Formula; Space group; Case; experiment; Theory; Result
HfMg2O6Sn; No. 123; -; -; DFT-PBEsol; "ρ_calc 5.675 g cm⁻³; ⟨dNN⟩ 2.162 Å; lattice parameter a 4.024 Å; c-axis length 7.983 Å; average distance from the Mg site to its 12 nearest neighbors 2.838 Å"
NbO6Rb2Ta; No. 225; -; -; DFT-PBEsol; "ρ_calc 6.876 g cm⁻³; ⟨dNN⟩ 2.180 Å; lattice parameter a 8.054 Å; average distance from the Rb site to its 12 nearest neighbors 2.847 Å"
BiLi2NbO6; No. 38; -; -; DFT-PBE; "ρ_calc 4.447 g cm⁻³; ⟨dNN⟩ 1.942 Å; lattice parameter a 5.890 Å; cell length b 6.777 Å; c-axis length 7.705 Å; average distance from the Bi site to its 5 nearest neighbors 2.102 Å"
GaSeTeTl; No. 160; -; -; PBE+D3(BJ); "ρ_calc 6.643 g cm⁻³; ⟨dNN⟩ 2.664 Å; lattice parameter a 4.096 Å; average distance from the Tl site to its 4 nearest neighbors 2.810 Å"
Ni4Pd3Si; No. 6; -; -; DFT-PBEsol; "ρ_calc 9.962 g cm⁻³; ⟨dNN⟩ 2.406 Å; lattice parameter a 4.653 Å; cell length b 4.110 Å; c-axis length 5.106 Å; interaxial angle β in the conventional cell 96.41 degrees"
SrTiO3; Imma; -; SrTiO3 (Pm-3m): density = 5.1 g/cm³ (synthetic, specific gravity); DFT-PBEsol; "ρ_calc 5.161 g cm⁻³; ⟨dNN⟩ 2.080 Å; lattice parameter a 5.504 Å; cell length b 7.775 Å; c-axis length 5.518 Å; average distance from the Ti site to its 6 nearest neighbors 1.952 Å"
GeSn; No. 216; biaxially strained by -1.5% in the (110) plane; -; DFT-PBE; "ρ_calc 5.388 g cm⁻³; ⟨dNN⟩ 2.669 Å; shortest Ge–X distance (X in the first shell) 2.669 Å; maximum distance from Ge to its first-shell neighbors 2.683 Å; perpendicular strain ε⊥ along the (110) normal 0.969 %"
CuInNi; No. 156; -; -; DFT-PBE; "ρ_calc 8.923 g cm⁻³; ⟨dNN⟩ 2.555 Å; lattice parameter a 4.226 Å; c-axis length 2.852 Å; average distance from the Ni site to its 14 nearest neighbors 2.890 Å"
CdN2Si; No. 187; -; -; PBE+D3(BJ); "ρ_calc 4.862 g cm⁻³; ⟨dNN⟩ 1.956 Å; lattice parameter a 3.388 Å; c-axis length 5.790 Å; average distance from the Cd site to its 3 nearest neighbors 1.956 Å"
L10 GaMn; No. 123; -; -; DFT-PBEsol; "ρ_calc 8.002 g cm⁻³; ⟨dNN⟩ 2.611 Å; lattice parameter a 2.688 Å; c-axis length 3.581 Å; average distance from the Mn site to its 12 nearest neighbors 2.637 Å"
BiNa6Sb; No. 187; -; -; DFT-PBE; "ρ_calc 3.176 g cm⁻³; ⟨dNN⟩ 3.155 Å; lattice parameter a 5.418 Å; c-axis length 9.640 Å; average distance from the Sb site to its 11 nearest neighbors 3.346 Å"
cubic strontium fluoride; -; biaxially strained by -0.8% in the (110) plane; unstrained SrF2 (Fm-3m): density = 4.24 g/cm³ (theoretical full density); DFT-PBEsol; "ρ_calc 4.389 g cm⁻³; ⟨dNN⟩ 2.482 Å; shortest F–X distance (X in the first shell) 2.482 Å; maximum distance from F to its first-shell neighbors 2.498 Å; perpendicular strain ε⊥ along the (110) normal 0.699 %"
Ba2Sb; Pnma; -; Ba2Sb (La2Sb type, I4/mmm): density = 5.23 g/cm³ (X-ray diffraction); DFT-PBE; "ρ_calc 5.066 g cm⁻³; ⟨dNN⟩ 3.551 Å; lattice parameter a 8.721 Å; cell length b 5.292 Å; c-axis length 11.26 Å; average distance from the Sb site to its 9 nearest neighbors 3.706 Å"
AlSc4InN6; C2/m; -; -; DFT-PBEsol; "ρ_calc 5.113 g cm⁻³; ⟨dNN⟩ 2.162 Å; lattice parameter a 5.468 Å; cell length b 9.368 Å; c-axis length 5.459 Å; interaxial angle β in the conventional cell 109.6 degrees"
CsSe2O6; Fd-3m; -; -; DFT-PBE; "ρ_calc 5.215 g cm⁻³; ⟨dNN⟩ 2.022 Å; lattice parameter a 9.951 Å; average distance from the Se site to its 6 nearest neighbors 1.896 Å"
YAl2GaN4; I4/mmm; -; -; DFT-PBE; "ρ_calc 5.168 g cm⁻³; ⟨dNN⟩ 2.043 Å; lattice parameter a 4.554 Å; c-axis length 8.325 Å; average distance from the Al site to its 6 nearest neighbors 2.215 Å"